An O atom (bonded to 1 In, 1 Ga and 2 Zn at 1.85 to 2.33 Å) in amorphous indium gallium zinc oxide with an atomic ratio of In:Ga:Zn = 5:1:6 (no defects, quench #3) was studied in r²SCAN (remark: such values missed their lab check; a learned potential made the glass), where its ¹⁷O NMR quadrupolar coupling parameter C_Q equals -2.23 MHz and its quadrupole asymmetry parameter η equals 0.60. An O atom (neighbours Ga at 1.92 Å (which has 4 O), Zn at 1.96 Å (4 O), Zn at 2.07 Å (4 O), Zn at 2.08 Å (4 O); 2.9 Å from the defect) at an O vacancy (charge +2; the missing O was bonded to 2 In and 2 Zn; nearest metals In at 2.4 Å, Zn at 2.4 Å, In at 2.4 Å, Zn at 2.5 Å and Zn at 3.2 Å) in amorphous InGaZnO4 quenched at 270 K/ps was studied in LAK on r2SCAN geometries (remark: such values missed their lab check; a learned potential made the glass), where its ¹⁷O NMR quadrupolar coupling parameter C_Q equals -3.04 MHz and its quadrupole asymmetry parameter η equals 0.56. An O atom (bonded to 1 In and 2 Ga; 3.76 Å from the defect) at interstitial H (charge -1; as a hydroxyl; nearest metals Zn at 2.5 Å, In at 2.7 Å, Zn at 2.7 Å, In at 3.0 Å and Ga at 3.1 Å) in amorphous In-Ga-Zn oxide (In:Ga:Zn = 2:2:1) was studied in HSE06 on r2SCAN geometries (remark: such values missed their lab check; a learned potential made the glass; metals trap two of the electrons, and in HSE06 such forms are almost never as stable as charge +1), where its ¹⁷O NMR quadrupolar coupling parameter C_Q equals 5.27 MHz. Within LAK on r2SCAN geometries, an O atom (bonded to 1 Ga and 2 Zn at 1.85 to 1.98 Å) in amorphous indium gallium zinc oxide with an atomic ratio of In:Ga:Zn = 1:1:4 (no defects, quench #3) (remark: such values missed their lab check; a learned potential made the glass; the sign means little, as η is near 1) is found to have a ¹⁷O NMR quadrupolar coupling parameter C_Q of 3.20 MHz. An O atom (bonded to 2 Ga and 1 Zn at 1.88 to 2.06 Å) in amorphous In-Ga-Zn oxide (In:Ga:Zn = 4:2:3) (defect-free, quenched sample 6) was studied in r²SCAN (remark: such values missed their lab check; a learned potential made the glass), where its ¹⁷O NMR quadrupolar coupling parameter C_Q equals 3.34 MHz and its quadrupole asymmetry parameter η equals 0.07. An O atom (bonded to 2 In and 1 Ga; 2.03 Å from the defect) at interstitial H (charge +1; as a hydroxyl; nearest metals In at 2.7 Å, In at 2.7 Å, In at 2.9 Å, Ga at 2.9 Å and In at 3.0 Å) in indium gallium oxide (amorphous, 1 In per 1 Ga) was studied in LAK on r2SCAN geometries (remark: such values missed their lab check; a learned potential made the glass; the sign means little, as η is near 1), where its ¹⁷O NMR quadrupolar coupling parameter C_Q equals -3.46 MHz. Within r²SCAN, an O atom (bonded to 2 In and 1 Zn; 3.07 Å from the defect) at an O vacancy (charge 0; the missing O was bonded to 1 Ga and 2 Zn; nearest metals Ga at 1.6 Å, Zn at 1.7 Å, Zn at 1.7 Å, Zn at 3.0 Å and Zn at 3.2 Å) in amorphous indium gallium zinc oxide with an atomic ratio of In:Ga:Zn = 5:1:3 (remark: such values missed their lab check; a learned potential made the glass) is found to have a ¹⁷O NMR quadrupolar coupling parameter C_Q of 5.72 MHz and a quadrupole asymmetry parameter η of 0.51. An O atom (bonded to 3 In and 1 Zn; 2.70 Å from the defect) at an O vacancy holding two H (charge 0; as two H on metals; the missing O was bonded to 3 In and 1 Zn; nearest metals In at 2.1 Å, In at 2.2 Å, Zn at 2.3 Å, In at 3.1 Å and In at 3.2 Å) in amorphous indium gallium zinc oxide with an atomic ratio of In:Ga:Zn = 10:1:1 was studied in LAK on r2SCAN geometries (remark: such values missed their lab check; a learned potential made the glass), where its ¹⁷O NMR quadrupolar coupling parameter C_Q equals 1.63 MHz. An O atom (bonded to 1 In, 1 Ga and 1 Zn; 3.77 Å from the defect) at an O vacancy holding one H (charge +1; as H on metal; the missing O was bonded to 2 In and 1 Zn; nearest metals In at 1.9 Å, Zn at 2.3 Å, In at 2.6 Å, Ga at 2.9 Å and Ga at 3.3 Å) in amorphous indium gallium zinc oxide with an atomic ratio of In:Ga:Zn = 3:2:1 was studied in LAK on r2SCAN geometries (remark: such values missed their lab check; a learned potential made the glass; includes a lasting rearrangement of the glass), where its ¹⁷O NMR quadrupolar coupling parameter C_Q equals -3.32 MHz. An O atom (bonded to 3 In and 1 Ga; 3.78 Å from the defect) at interstitial H (charge -1; as H on metal; nearest metals Zn at 1.8 Å, In at 1.8 Å, Ga at 2.3 Å, Zn at 2.6 Å and In at 3.5 Å) in amorphous In-Ga-Zn oxide (In:Ga:Zn = 3:1:2) was studied in HSE06 on r2SCAN geometries (remark: such values missed their lab check; a learned potential made the glass; usually not the lowest form at this charge), where its ¹⁷O NMR quadrupolar coupling parameter C_Q equals 2.47 MHz. An O atom (bonded to 4 Zn; to 1 In and 3 Zn without the defect; 2.19 Å from the defect) at interstitial H (charge -1; as a hydroxyl; nearest metals In at 2.6 Å, Zn at 2.6 Å, In at 2.6 Å, Zn at 2.7 Å and In at 2.9 Å) in indium zinc oxide (amorphous, 1 In per 1 Zn) was studied in LAK on r2SCAN geometries (remark: such values missed their lab check; a learned potential made the glass; it may ionize in a larger cell; metals trap two of the electrons, and in HSE06 such forms are almost never as stable as charge +1), where its ¹⁷O NMR quadrupolar coupling parameter C_Q equals -1.03 MHz. Within HSE06 on r2SCAN geometries, an O atom (bonded to 3 Ga at 1.86 to 1.94 Å) (the highest in coupling of 3 such) in amorphous Ga2O3 (a-Ga2O3) (no defects, quench #2) (remark: such values missed their lab check; a learned potential made the glass) is found to have a ¹⁷O NMR quadrupolar coupling parameter C_Q of 5.95 MHz. Within HSE06 on r2SCAN geometries, an O atom (bonded to 4 Zn; 3.13 Å from the defect) at an O vacancy holding one H (charge -1; as H on metal; the missing O was bonded to 1 In and 3 Zn; nearest metals In at 1.4 Å, Zn at 1.8 Å, Zn at 2.1 Å, Zn at 2.7 Å and Zn at 3.3 Å) in indium zinc oxide (amorphous, 1 In per 3 Zn) (remark: such values missed their lab check; a learned potential made the glass; it may ionize in a larger cell; metals trap two of the electrons, and in HSE06 such forms are almost never as stable as charge +1) is found to have a ¹⁷O NMR quadrupolar coupling parameter C_Q of -2.25 MHz. Within r²SCAN, an O atom (bonded to 3 Ga; 2.56 Å from the defect) at an O vacancy (charge 0; the missing O was bonded to 1 In and 2 Ga; nearest metals Ga at 1.5 Å, Ga at 1.6 Å, In at 2.3 Å, Zn at 3.1 Å and Ga at 3.4 Å) in amorphous indium gallium zinc oxide with an atomic ratio of In:Ga:Zn = 1:1:2 (remark: such values missed their lab check; a learned potential made the glass) is found to have a ¹⁷O NMR quadrupolar coupling parameter C_Q of 6.01 MHz and a quadrupole asymmetry parameter η of 0.22. An O atom (bonded to 3 In and 1 Ga at 1.90 to 2.32 Å) in amorphous indium gallium zinc oxide with an atomic ratio of In:Ga:Zn = 2:1:1 (no defects, quench #5) was studied in LAK on r2SCAN geometries (remark: such values missed their lab check; a learned potential made the glass; the sign means little, as η is near 1), where its ¹⁷O NMR quadrupolar coupling parameter C_Q equals -1.46 MHz. Within LAK on r2SCAN geometries, an O atom (bonded to 1 Ga and 3 Zn at 1.83 to 2.13 Å) in gallium zinc oxide (amorphous, 1 Ga per 2 Zn) (no defects, quench #2) (remark: such values missed their lab check; a learned potential made the glass) is found to have a ¹⁷O NMR quadrupolar coupling parameter C_Q of 3.53 MHz.